DFT results

Crystal; Space group; Functional; Theoretical electronic band gap [eV]
VRu4Si3; P4/mmm; r²SCAN; 0.00